cesium yttrium scandium selenide (Cs$_2$YScSe$_4$) (P$\bar{3}$m1, #164), ε$_{biax}$ = +1.2% in the (11$\bar{2}$0) plane by GGA-PBEsol → calculated band-gap energy 1.39 eV
zirconium titanium nitride (Zr$_4$TiN$_5$) (R$\bar{3}$m, #166) by LDA (VWN) → calculated band-gap energy 0.00 eV
Cr-Ir compound Cr$_2$Ir (Fd$\bar{3}$m, #227), ε$_{biax}$ = +1% in the (001) plane by HSE → calculated band-gap energy 0.00 eV
Mg4Zn3CdSe8 (C2) by DFT-LDA → calculated band-gap energy 1.57 eV